According to GW (G₀W₀@r2SCAN), a Pd-on-Li substitution in Li1 Mo1 O4 Rb1 (space group Cc) (1 in 4) (remark: doubtful) has a calculated widest band gap in the vicinity of the Fermi level of 3.264 eV.
At the AM05 level, neutral antisite Nb on the Mo sublattice in Mo2 Nb1 Si6 (space group C222) (36-atom cell) shows a density of states within about 0.4 eV of the Fermi energy of 0.286 states/eV per atom.
According to PBEsol, ordered Ta₀.₈Nb₀.₂C (space group I4/m) (remark: without LO-TO splitting) has a maximum zone-center phonon frequency (no LO-TO splitting) of 640 cm-1.
At the r2SCAN level, a vanadium-on-Cr substitution in Cr2 Rh1 (space group Fd3̄m) (1 in 16) shows a unit-cell parameter a of 6.639 Å, a mean dopant-site bond length (CN = 6) of 2.372 Å and an atomic volume change ΔΩ/Ω0 of 0.554 %.
At the SevenNet-0 (machine-learned potential) level, Al3 N7 Sc4 (space group R3m) shows an elastic stiffness coefficient c44 of 112.6 GPa and a Poisson's ratio from the Hill-averaged bulk and shear moduli of 0.316.
According to TM, a S-on-P substitution (3-fold site) in Ni1 P1 W1 (space group P31m) (1 in 9) (remark: doubtful: it includes the strain energy of another functional's geometry) has a substitution energy of 1.80 eV.
At the r2SCAN level, Hg2 Se1 Te5 Zn4 (space group P3m1) shows a unit-cell parameter a of 4.369 Å and a c of 21.64 Å.
According to r2SCAN, the (101̄0) surface of Ga1 Mg1 Sc1 (space group P6̄2m) (6.0 Å film) has a density of states within about 0.2 eV of the Fermi energy of 0.960 states/eV per atom.
At the PET-OMat-S (machine-learned potential) level, a B-on-P substitution in Ba1 P1 Pd1 (space group P2₁3) (1 in 16) shows a substitution energy of 2.33 eV.
At the r2SCAN+rVV10 level, a neutral Ge vacancy in Ge1 Si2 Ti5 (space group Ama2) (32-atom cell) shows a density of states within about 0.4 eV of the Fermi energy of 0.750 states/eV per atom.
According to PBEsol, the (010) surface of Pd1 Pt1 Si2 (space group P2₁/m) (7.1 Å film) has a calculated energy band gap of 0.00 eV.
At the PBEsol level, Ag1 Ga3 Sr2 Zn4 (space group P4̄m2) shows a density of states within about 0.4 eV of the Fermi energy of 0.430 states/eV per atom.
According to r2SCAN+SOC, a neutral native Pt interstitial in Au2 Pt1 (space group I4/mmm) (27-atom cell) (remark: doubtful) has a density of states within about 0.4 eV of the Fermi energy of 0.503 states/eV per atom.
According to r2SCAN0, Pt4Sn3GeSe4 (space group P1) has a calculated energy band gap of 1.53 eV.
At the SG4 level, Sr2Pt3Zn6 (space group P-62m) shows a density of states within about 0.4 eV of the Fermi energy of 0.382 states/eV per atom.
At the r2SCAN+D3(BJ)-ATM level, ordered CuIn₁.₅Ga₀.₅ (space group P4̄m2) shows a density of states within about 0.4 eV of the Fermi energy of 0.301 states/eV per atom.
According to HSE06, SrCoNiP2 (space group I-4m2) (remark: doubtful: it includes the strain energy of another functional's geometry) has an enthalpy of formation of -0.78 eV/atom.
At the HSE06 level, the (010) surface of Y2PdAuAl4 (space group Amm2) (10.9 Å film) shows a work function Φ of 4.05 eV.
At the LDA level, a neutral Ni vacancy in Ni1 Si4 Ti2 Zr1 (space group Pm) (32-atom cell) shows a density of states within about 0.4 eV of the Fermi energy of 0.568 states/eV per atom.
At the HISS level, ordered Hf₀.₅Ti₀.₅Se₁.₅Te₀.₅ (space group Pm) (remark: doubtful) shows a calculated energy band gap of 0.31 eV.
At the r2SCAN level, Pd substituting for Ni (4-fold site) in Sr2IrNi3Sn4 (space group P-4m2) (1 in 12) shows a density of states within about 0.4 eV of the Fermi energy of 0.574 states/eV per atom.
According to HSE06, an I-on-Br substitution in a sheet of C₃NH₅Br (1 in 4) (remark: doubtful) has an electron affinity χ of 2.61 eV.
According to DD-PBE0+SOC, ordered Mg₀.₂₅Hg₀.₂₅Zn₀.₅Te (space group P3m1) has a calculated widest band gap in the vicinity of the Fermi level of 0.906 eV and a calculated E_LUMO − E_HOMO of 0.906 eV.
At the PBE0-1/3 level, a neutral native H interstitial in Ac1 Fe1 H6 Na1 (space group P3m1) (27-atom cell) shows a calculated widest band gap in the vicinity of the Fermi level of 2.937 eV, a calculated E_LUMO − E_HOMO of 0.000 eV, a total spin moment per cell of 1 μ_B and a maximum site-projected spin moment of 0.495 μ_B.